crystal; space group; theory; result
MoAlInO6; P4_2nm; r2SCAN meta-GGA; "mean on-site interatomic force constant (IFC) for In 270 N/m; mean on-site interatomic force constant (IFC) for Al 262 N/m; mean on-site interatomic force constant (IFC) for Mo 566 N/m; mean on-site interatomic force constant (IFC) for O 238 N/m"
BaAl(BO3)F2 (BABF); P-62c; r2SCAN meta-GGA; "mean on-site interatomic force constant (IFC) for Ba 89 N/m; mean on-site interatomic force constant (IFC) for Al 411 N/m; mean on-site interatomic force constant (IFC) for B 650 N/m; mean on-site interatomic force constant (IFC) for O 372 N/m; mean on-site interatomic force constant (IFC) for F 109 N/m"
AgLa2P2O; C2/m; r2SCAN meta-GGA; "mean on-site interatomic force constant (IFC) for La 134 N/m; mean on-site interatomic force constant (IFC) for Ag 92 N/m; mean on-site interatomic force constant (IFC) for P 123 N/m; mean on-site interatomic force constant (IFC) for O 105 N/m"
La2ScAlS6; P21/c; r2SCAN meta-GGA; "mean on-site interatomic force constant (IFC) for La 111 N/m; mean on-site interatomic force constant (IFC) for Sc 138 N/m; mean on-site interatomic force constant (IFC) for Al 111 N/m; mean on-site interatomic force constant (IFC) for S 109 N/m"
La2O; P4/mmm; r2SCAN meta-GGA; "mean on-site interatomic force constant (IFC) for La 70 N/m; mean on-site interatomic force constant (IFC) for O 68 N/m"
YbI2 (ytterbium(II) iodide); P-3m1; r2SCAN+rVV10; "mean on-site interatomic force constant (IFC) for Yb 74 N/m; mean on-site interatomic force constant (IFC) for I 54 N/m"
vacancy-ordered double perovskite cesium tellurium iodide; -; r2SCAN+rVV10; "mean on-site interatomic force constant (IFC) for Cs 14 N/m; mean on-site interatomic force constant (IFC) for Te 137 N/m; mean on-site interatomic force constant (IFC) for I 41 N/m"
AlLiGe; F-43m; r2SCAN meta-GGA; "mean on-site interatomic force constant (IFC) for Li 46 N/m; mean on-site interatomic force constant (IFC) for Al 119 N/m; mean on-site interatomic force constant (IFC) for Ge 143 N/m"
ZrW2O8; P213; r2SCAN meta-GGA; "mean on-site interatomic force constant (IFC) for Zr 329 N/m; mean on-site interatomic force constant (IFC) for W 1037 N/m; mean on-site interatomic force constant (IFC) for O 281 N/m"
Zn3GaRhO6; R3m; r2SCAN meta-GGA; "mean on-site interatomic force constant (IFC) for Zn 179 N/m; mean on-site interatomic force constant (IFC) for Ga 347 N/m; mean on-site interatomic force constant (IFC) for Rh 439 N/m; mean on-site interatomic force constant (IFC) for O 234 N/m"
RuGaSbO6; P4_2nm; r2SCAN meta-GGA; "mean on-site interatomic force constant (IFC) for Ga 251 N/m; mean on-site interatomic force constant (IFC) for Ru 564 N/m; mean on-site interatomic force constant (IFC) for Sb 523 N/m; mean on-site interatomic force constant (IFC) for O 257 N/m"
K3FeO2; P41212; r2SCAN meta-GGA; "mean on-site interatomic force constant (IFC) for K 37 N/m; mean on-site interatomic force constant (IFC) for Fe 247 N/m; mean on-site interatomic force constant (IFC) for O 146 N/m"
Sm2OSeF2; P6_3/m; r2SCAN meta-GGA; "mean on-site interatomic force constant (IFC) for Sm 197 N/m; mean on-site interatomic force constant (IFC) for O 169 N/m; mean on-site interatomic force constant (IFC) for Se 103 N/m; mean on-site interatomic force constant (IFC) for F 97 N/m"
B19 AuTi; -; r2SCAN meta-GGA; "mean on-site interatomic force constant (IFC) for Ti 103 N/m; mean on-site interatomic force constant (IFC) for Au 113 N/m"
BiScB2O6; R-3; r2SCAN meta-GGA; "mean on-site interatomic force constant (IFC) for Bi 156 N/m; mean on-site interatomic force constant (IFC) for Sc 243 N/m; mean on-site interatomic force constant (IFC) for B 603 N/m; mean on-site interatomic force constant (IFC) for O 303 N/m"
IrGaS3; P2_1/m; r2SCAN+rVV10; "mean on-site interatomic force constant (IFC) for Ga 168 N/m; mean on-site interatomic force constant (IFC) for Ir 341 N/m; mean on-site interatomic force constant (IFC) for S 181 N/m"
W2Se3S; P-6m2; r2SCAN+rVV10; "mean on-site interatomic force constant (IFC) for W 385 N/m; mean on-site interatomic force constant (IFC) for Se 212 N/m; mean on-site interatomic force constant (IFC) for S 210 N/m"
CuTi2O10P2; P2_1/c; r2SCAN meta-GGA; "mean on-site interatomic force constant (IFC) for Cu 203 N/m; mean on-site interatomic force constant (IFC) for Ti 424 N/m; mean on-site interatomic force constant (IFC) for P 986 N/m; mean on-site interatomic force constant (IFC) for O 331 N/m"
ZnGeAsP; Cc; r2SCAN meta-GGA; "mean on-site interatomic force constant (IFC) for Zn 113 N/m; mean on-site interatomic force constant (IFC) for Ge 201 N/m; mean on-site interatomic force constant (IFC) for As 178 N/m; mean on-site interatomic force constant (IFC) for P 189 N/m"
CaMg2SbN; P4/mmm; r2SCAN meta-GGA; "mean on-site interatomic force constant (IFC) for Ca 132 N/m; mean on-site interatomic force constant (IFC) for Mg 79 N/m; mean on-site interatomic force constant (IFC) for Sb 96 N/m; mean on-site interatomic force constant (IFC) for N 138 N/m"
Ir2Ba5O10; C222_1; r2SCAN meta-GGA; "mean on-site interatomic force constant (IFC) for Ba 89 N/m; mean on-site interatomic force constant (IFC) for Ir 635 N/m; mean on-site interatomic force constant (IFC) for O 150 N/m"
PdBa2H4; Pnma; r2SCAN meta-GGA; "mean on-site interatomic force constant (IFC) for Ba 65 N/m; mean on-site interatomic force constant (IFC) for Pd 99 N/m; mean on-site interatomic force constant (IFC) for H 41 N/m"
AgYSrTe3; P2_1/m; r2SCAN+rVV10; "mean on-site interatomic force constant (IFC) for Ag 50 N/m; mean on-site interatomic force constant (IFC) for Sr 53 N/m; mean on-site interatomic force constant (IFC) for Y 99 N/m; mean on-site interatomic force constant (IFC) for Te 83 N/m"
CaMgNiH4; P213; r2SCAN meta-GGA; "mean on-site interatomic force constant (IFC) for Ca 65 N/m; mean on-site interatomic force constant (IFC) for Mg 106 N/m; mean on-site interatomic force constant (IFC) for Ni 242 N/m; mean on-site interatomic force constant (IFC) for H 70 N/m"